DFT (PBEsol) gives PdSiTe (space group Pca21) (+2% biaxial strain in the (100) plane) (remark: doubtful: the average over energy may be far from the value at the Fermi level itself, and can even change the other way) a density of states within about 0.4 eV of the Fermi energy of 0.218 states/eV per atom.
PBEsol+SOC predicts that Ru7Si2O12 (space group C2/c) has a density of states within about 0.4 eV of the Fermi energy of 0.633 states/eV per atom.
hybrid DFT (HSE06) gives Mg3WPd12 (space group P4/mmm) (at 12 GPa) a density of states within about 0.4 eV of the Fermi energy of 0.434 states/eV per atom.
vdW-DF-cx predicts that LaIr2In9 (space group P6/mmm) has a density of states within about 0.4 eV of the Fermi energy of 0.462 states/eV per atom.
SCAN gives Ga3Al3N4Sb2 (space group P3m1) a density of states within about 0.4 eV of the Fermi energy of 0.188 states/eV per atom.
optPBE-vdW gives Ti3Ru2Ir (space group I4/mmm) (+2.4% biaxial strain in the (001) plane, other dimensions held) a density of states within about 0.4 eV of the Fermi energy of 1.027 states/eV per atom.
rev-vdW-DF2 gives TiSn3SSe7 (space group Pm) (-2.4% biaxial strain in the (001) plane) a density of states within about 0.4 eV of the Fermi energy of 0.312 states/eV per atom, a total energy per atom referenced to zero strain of 8.004 meV atom⁻¹ and a direction-averaged in-plane stress σip (positive for tension) of -2.275 GPa.
GAM predicts that SrCaCoMoO6 (space group P4/n) has a density of states within about 0.4 eV of the Fermi energy of 0.314 states/eV per atom, a spin polarization near the Fermi level of -99.28 % and a largest local magnetic moment (spin contribution) of 2.642 μB.
vdW-DF-C09 gives Ir3CuAl4 (space group I4/mmm) (I4/mmm order with 50% unlike pairs) a density of states within about 0.4 eV of the Fermi energy of 0.257 states/eV per atom.
rMS-RPBEl gives Cs2PbCrCl6 (space group Fm-3m) (spins ferromagnetic) a density of states within about 0.4 eV of the Fermi energy of 0.200 states/eV per atom, a spin polarization near the Fermi level of 100 % and a largest local magnetic moment (spin contribution) of 3.655 μB.
DFT (r2SCAN) predicts that CaMgAg3AuIn2 (space group R3m) (R3m order with 17% unlike pairs) has a density of states within about 0.4 eV of the Fermi energy of 0.305 states/eV per atom.
r2SCAN+rVV10 predicts that ZrTaMo2S8 (space group Pmm2) (+1% biaxial strain in the (010) plane) has a density of states within about 0.4 eV of the Fermi energy of 0.483 states/eV per atom, a total energy per atom referenced to zero strain of 2.745 meV atom⁻¹ and a direction-averaged in-plane stress σip (positive for tension) of 2.324 GPa.
r2SCAN+rVV10 predicts that TaVIr2 (space group I4mm) has a density of states within about 0.4 eV of the Fermi energy of 0.890 states/eV per atom.
DFT (PBEsol) predicts that CoCu6Al (space group P4/mmm) has a density of states within about 0.4 eV of the Fermi energy of 0.515 states/eV per atom and a largest local magnetic moment (spin contribution) of 1.184 μB.
DFT (r2SCAN) predicts that BiSb3S3 (space group R-3m) (+2% biaxial strain in the (0001) plane) has a density of states within about 0.4 eV of the Fermi energy of 0.094 states/eV per atom.
DFT (r2SCAN) gives Cr3GaC2 (space group P63/mmc) (+0.5% uniaxial strain along [11-20]) a density of states within about 0.4 eV of the Fermi energy of 0.614 states/eV per atom, a spin polarization near the Fermi level of 45.44 % and a largest local magnetic moment (spin contribution) of 1.944 μB.